Computed values

potassium tetrafluorozincate [No. 139], (001)-oriented surface, 13.0-Å-thick slab / DFT-HSE06 / calculated minimum vertical band gap: 7.369 eV